Calculations on bis(ethylcyclopentadienyl)ruthenium adsorbed on a full inhibitor layer of (dimethylamino)dimethyl(3,3,3-trifluoropropyl)silane (bound by SiMe2(C2H4CF3)(NMe2) + H* → SiC5H10F3* + C2H7N; 0.7 per nm²) on methylated amorphous SiO2 (a model of SiOCH), with 2.8 Si-CH3 and 1.4 OH per nm² (1.45 nm² cell) with transition-state theory on ωB97M-V//r²SCAN+rVV10 (remark: not checked against measurements; one patch of a glass that a learned potential made; the slab may have a lower form; with estimated vibrations) yield an Arrhenius desorption activation energy of the intact molecule at 250 °C of 0.71 eV, a log10 k_des (k_des in s⁻¹) for desorption of the intact molecule at 150 °C of 9.8, a log10 k_des (k_des in s⁻¹) for desorption of the intact molecule at 250 °C of 11.4 and a log10 k_des (k_des in s⁻¹) for desorption of the intact molecule at 350 °C of 12.5.
Calculations on tricarbonyl(cycloheptatriene)molybdenum adsorbed on a full inhibitor layer of acetic acid (bound by AcOH + NH2* → C2H3O2* + NH3; 4.3 per nm²), less one molecule per cell, on a-Si3N4 with 4.3 NH2/nm² and 4.3 NH/nm² (cell footprint 1.16 nm²) with transition-state theory on r²SCAN+rVV10 (remark: not checked against measurements; one patch of a glass that a learned potential made; the slab has a lower form; with estimated vibrations) yield an Arrhenius desorption activation energy of the intact molecule at 250 °C of 0.74 eV, a log10 of the pre-exponential for desorption of the adsorbed molecule without reaction, in s⁻¹, at 250 °C of 17.9, a log10 k_des (k_des in s⁻¹) for desorption of the intact molecule at 150 °C of 9.0, a log10 k_des (k_des in s⁻¹) for desorption of the intact molecule at 250 °C of 10.8 and a log10 k_des (k_des in s⁻¹) for desorption of the intact molecule at 350 °C of 11.9.
With transition-state theory on optB88-vdW//r²SCAN+rVV10, we obtain for tricarbonyl(trimethylenemethane)ruthenium adsorbed on a full inhibitor layer of 3-hexyne (bound by hexyne → C6H9* + ½ H2; 2.8 per nm²), less one molecule per cell, on bare TiN(100) (1.78 nm² cell) (remark: not checked against measurements; its electronic state is in doubt; with estimated vibrations) an Arrhenius desorption activation energy of the intact molecule at 250 °C of 0.98 eV, a log10 k_des (k_des in s⁻¹) for desorption of the intact molecule at 150 °C of 8.0, a log10 k_des (k_des in s⁻¹) for desorption of the intact molecule at 250 °C of 10.2 and a log10 k_des (k_des in s⁻¹) for desorption of the intact molecule at 350 °C of 11.7.
Calculations on bis(acetylacetonato)dicarbonylruthenium adsorbed on a full inhibitor layer of (dimethylamino)trimethylsilane (bound by SiMe3(NMe2) → SiC5H14N* + ½ H2; 1.9 per nm²), less one molecule per cell, on Ru (0001), bare (cell footprint 1.57 nm²) with transition-state theory on rev-vdW-DF2//r²SCAN+rVV10 (remark: not checked against measurements; with estimated vibrations) yield an Arrhenius desorption activation energy of the intact molecule at 250 °C of 2.20 eV, a log10 k_des (k_des in s⁻¹) for desorption of the intact molecule at 150 °C of -5.9, a log10 k_des (k_des in s⁻¹) for desorption of the intact molecule at 250 °C of -0.8 and a log10 k_des (k_des in s⁻¹) for desorption of the intact molecule at 350 °C of 2.6.
With transition-state theory on r²SCAN+rVV10, we obtain for dicarbonyl(methylcyclopentadienyl)(nitrosyl)molybdenum adsorbed on a full inhibitor layer of bis(dimethylamino)dimethylsilane (bound by SiMe2(NMe2)2 → SiC4H12N* + C2H6N*; 1.3 per nm²), less one molecule per cell, on W (110), bare (cell footprint 1.48 nm²) (remark: not checked against measurements; with estimated vibrations) an Arrhenius desorption activation energy of the intact molecule at 250 °C of 4.88 eV, a log10 of the pre-exponential for desorption of the adsorbed molecule without reaction, in s⁻¹, at 250 °C of 22.1, a log10 k_des (k_des in s⁻¹) for desorption of the intact molecule at 150 °C of -36.0, a log10 k_des (k_des in s⁻¹) for desorption of the intact molecule at 250 °C of -24.9 and a log10 k_des (k_des in s⁻¹) for desorption of the intact molecule at 350 °C of -17.4.
With transition-state theory on ωB97M-V//r²SCAN+rVV10, we obtain for AsH3 adsorbed on a-HfO2 (6.7 OH/nm²) (cell footprint 1.19 nm²) (remark: not checked against measurements; one patch of a glass that a learned potential made) an Arrhenius desorption activation energy of the intact molecule at 250 °C of 0.47 eV, a log10 k_des (k_des in s⁻¹) for desorption of the intact molecule at 150 °C of 9.1, a log10 k_des (k_des in s⁻¹) for desorption of the intact molecule at 250 °C of 10.2, a log10 k_des (k_des in s⁻¹) for desorption of the intact molecule at 350 °C of 10.9 and a log10 k_des (k_des in s⁻¹) for desorption of the intact molecule at 450 °C of 11.4.
With transition-state theory on r²SCAN+rVV10, we obtain for MoO2Cl2 adsorbed on a full inhibitor layer of isopropanol (bound by iPrOH + OH* → C3H7O* + H2O; 3.6 per nm²), less one molecule per cell, on amorphous Al2O3 with 7.2 OH per nm² (1.11 nm² cell) (remark: not checked against measurements; one patch of a glass that a learned potential made; the slab has a lower form; with estimated vibrations) an Arrhenius desorption activation energy of the intact molecule at 400 °C of 1.26 eV, a log10 of the pre-exponential for desorption of the adsorbed molecule without reaction, in s⁻¹, at 400 °C of 18.0, a log10 k_des (k_des in s⁻¹) for desorption of the intact molecule at 250 °C of 5.8, a log10 k_des (k_des in s⁻¹) for desorption of the intact molecule at 400 °C of 8.5 and a log10 k_des (k_des in s⁻¹) for desorption of the intact molecule at 550 °C of 10.2.
Calculations on bis(ethylcyclopentadienyl)ruthenium adsorbed on a full inhibitor layer of trichloro(propyl)silane (bound by Si(nPr)Cl3 → SiC3H7Cl2* + Cl*; 2.0 per nm²) on Cu (111), bare (cell footprint 1.48 nm²) with transition-state theory on optB88-vdW//r²SCAN+rVV10 (remark: not checked against measurements; with estimated vibrations) yield an Arrhenius desorption activation energy of the intact molecule at 250 °C of 0.99 eV, a log10 k_des (k_des in s⁻¹) for desorption of the intact molecule at 150 °C of 6.5, a log10 k_des (k_des in s⁻¹) for desorption of the intact molecule at 250 °C of 8.7 and a log10 k_des (k_des in s⁻¹) for desorption of the intact molecule at 350 °C of 10.2.